DFT results

At the r2SCAN+rVV10 level, B2InN3 in P6_3/m, #176 (at 1 GPa) shows a harmonic average of the effective mass of holes over crystal directions of 1.598 mₑ.
According to r2SCAN+rVV10, Cs3NaNb4O12 in Im-3m (remark: doubtful) has a harmonic average of the effective mass of holes over crystal directions of 1.167 mₑ.
According to rev-vdW-DF2, zirconium molybdate in P-3m1, #164 (uniaxially strained by +2% along [11-20], zero transverse strain) (remark: doubtful) has a harmonic average of the effective mass of holes over crystal directions of 3.240 mₑ.
At the r2SCAN+D3(BJ)+SOC level, C16H16N2S4 in P-1 (remark: doubtful) shows a harmonic average of the effective mass of holes over crystal directions of 6.691 mₑ.
According to rVV10, C16H11ClO in P1, #1 (uniaxially strained by +2.25% along [010], zero transverse strain) has a harmonic average of the effective mass of holes over crystal directions of 2.779 mₑ, a ΔE vs. the undeformed cell of 0.344 meV atom⁻¹ and a uniaxial stress (+ tensile, − compressive) of 0.481 GPa.
According to LAK, ordered Mg0.5Cd0.25Zn0.25S in P3m1, #156 (ε_biax = +1.2% in the (0001) plane) has a harmonic average of the effective mass of holes over crystal directions of 0.756 mₑ.
According to vdW-DF3-opt2, BiCuTe3 in Cmc2_1, #36 (remark: doubtful: the gap is so narrow that the bands may be inverted) has a harmonic average of the effective mass of holes over crystal directions of 0.371 mₑ.
According to mTASK, C2Cl4N3P in Cmcm (-3% uniaxial strain along [001]) has a harmonic average of the effective mass of holes over crystal directions of 2.371 mₑ.
At the N12 level, C9H4Cl3IO in P-1 shows a harmonic average of the effective mass of holes over crystal directions of 2.706 mₑ.
At the DFT (PBEsol) level, Al4ZrGeS10 in Amm2 (-0.5% biaxial strain in the (100) plane) shows a harmonic average of the effective mass of holes over crystal directions of 0.522 mₑ, a ΔE vs. the undeformed cell of 0.487 meV atom⁻¹ and an average in-plane stress (tensile positive) of -0.662 GPa.
According to r2SCAN+D3(BJ), C8H9FN2O3 in P-1, #2 (remark: doubtful) has a harmonic average of the effective mass of holes over crystal directions of 2.820 mₑ.
According to DFT (PBEsol), Ba3CdO4 in Cmmm (on the lattice of Ba3SrO4) (remark: doubtful) has a harmonic average of the effective mass of holes over crystal directions of 0.960 mₑ.
According to r2SCAN meta-GGA, AsLi2S4Tl in I-42m, #121 ((100) in-plane biaxial strain of +1.5%, no out-of-plane cell relaxation) (remark: doubtful) has a harmonic average of the effective mass of holes over crystal directions of 0.569 mₑ.
According to DFT (PBEsol), O6ThTiZr in Cm, #8 (ε_[100] = +0.8%, uniaxial) has a harmonic average of the effective mass of holes over crystal directions of 1.470 mₑ, a ΔE vs. the undeformed cell of 0.433 meV atom⁻¹ and a uniaxial stress (+ tensile, − compressive) of 1.274 GPa.
According to rev-vdW-DF2, NaCuBi2O2S2 in P-4m2 has a harmonic average of the effective mass of holes over crystal directions of 0.884 mₑ and a median energy of optical transitions of 4.073 eV.
At the DFT (PBEsol) level, La4O8Pt in Cmmm, #65 (remark: doubtful) shows a harmonic average of the effective mass of holes over crystal directions of 6.897 mₑ.